{"formula": "BaFe2P2O8", "sg": "R-3, rhombohedral", "case": "tin incorporated on the phosphorus sublattice, 25% Sn doping", "xc": "vdW-DF-cx", "total spin magnetic moment of the cell [μ_B]": 17, "largest atomic spin magnetic moment [μ_B]": 3.775}
{"formula": "Cr5S8", "sg": "C2/m, monoclinic", "case": "oxygen incorporated on the sulfur sublattice (site 2 of 3), 1/16 substitution", "xc": "HISS", "remark": "not the ground state", "total spin magnetic moment of the cell [μ_B]": 28, "largest atomic spin magnetic moment [μ_B]": 3.027}
{"formula": "LuSb2O4Cl", "sg": "P4/mmm, tetragonal", "case": "neutral chlorine vacancy, calculated in a cell of 32 atoms", "xc": "r²SCAN", "remark": "doubtful", "total spin magnetic moment of the cell [μ_B]": 0.060, "largest atomic spin magnetic moment [μ_B]": 0.001}
{"formula": "VMoF6", "sg": "R-3, rhombohedral", "case": "neutral molybdenum-on-vanadium antisite defect, calculated in a cell of 32 atoms", "xc": "r²SCAN+rVV10", "total spin magnetic moment of the cell [μ_B]": 21, "largest atomic spin magnetic moment [μ_B]": 1.988}
{"formula": "BaBe2ZnB2O6F2", "sg": "P-3, trigonal", "case": "nitrogen incorporated on the oxygen sublattice, 16.7% N doping", "xc": "r²SCAN+D3(BJ)-ATM", "total spin magnetic moment of the cell [μ_B]": 1, "largest atomic spin magnetic moment [μ_B]": 0.500}
{"formula": "CsRbTe", "sg": "P4/nmm, tetragonal", "case": "antimony incorporated on the tellurium sublattice, 1/8 substitution", "xc": "GGA-PBEsol", "total spin magnetic moment of the cell [μ_B]": 1, "largest atomic spin magnetic moment [μ_B]": 0.630}
{"formula": "PbN3Cl", "sg": "P2_1/m, monoclinic", "case": "sulfur incorporated on the chlorine sublattice, 1/6 substitution", "xc": "DD-r²SCANH", "remark": "doubtful", "total spin magnetic moment of the cell [μ_B]": 1}
{"formula": "Sc3Al3N2O6", "sg": "C2/m, monoclinic", "case": "neutral nitrogen vacancy, calculated in a cell of 28 atoms", "xc": "MS2", "total spin magnetic moment of the cell [μ_B]": 1, "largest atomic spin magnetic moment [μ_B]": 0.266}
{"formula": "Zn6SSe5", "sg": "Pmm2, orthorhombic", "case": "iron incorporated on the zinc sublattice (site 3 of 4), 1/24 substitution", "xc": "r²SCAN", "total spin magnetic moment of the cell [μ_B]": 4, "largest atomic spin magnetic moment [μ_B]": 3.430}
{"formula": "BaZnOS", "sg": "P3m1, trigonal", "case": "nitrogen incorporated on the oxygen sublattice, 1/9 substitution", "xc": "r²SCAN", "total spin magnetic moment of the cell [μ_B]": 1, "largest atomic spin magnetic moment [μ_B]": 0.585}
{"formula": "Ca3VN3", "sg": "Cmcm, orthorhombic", "case": "cobalt incorporated on the vanadium sublattice, 1/4 substitution", "xc": "r²SCAN", "remark": "doubtful", "total spin magnetic moment of the cell [μ_B]": 4, "largest atomic spin magnetic moment [μ_B]": 2.424}
{"formula": "ilmenite-type CaSnO3", "case": "gadolinium incorporated on the calcium sublattice, 25% Gd doping", "xc": "HSE", "remark": "doubtful", "total spin magnetic moment of the cell [μ_B]": 7, "largest atomic spin magnetic moment [μ_B]": 6.926}
{"formula": "CsRb4I5", "sg": "R-3m", "case": "Ba substituting for Rb (site 2 of 2), 1 in 12", "xc": "LDA", "remark": "doubtful: the moment doesn't fit the electron count, so bands are partly filled on this k-mesh", "total spin magnetic moment of the cell [μ_B]": 0.555, "largest atomic spin magnetic moment [μ_B]": 0.110}
{"formula": "Ba2BiTaO6", "sg": "C2/m, monoclinic", "case": "ruthenium incorporated on the tantalum sublattice, 1/4 substitution", "xc": "r²SCAN", "total spin magnetic moment of the cell [μ_B]": 3}
{"formula": "In5AlP4Sb2", "sg": "Pmm2, orthorhombic", "case": "neutral antimony-on-indium antisite defect (next to 2 P and 2 Sb), calculated in a cell of 24 atoms", "xc": "r²SCAN", "total spin magnetic moment of the cell [μ_B]": 0.063, "largest atomic spin magnetic moment [μ_B]": 0.017}
{"formula": "RbCoF3", "sg": "P4/mmm, tetragonal", "case": "copper incorporated on the cobalt sublattice, 1/6 substitution", "xc": "HSE", "remark": "doubtful", "total spin magnetic moment of the cell [μ_B]": 4, "largest atomic spin magnetic moment [μ_B]": 2.784}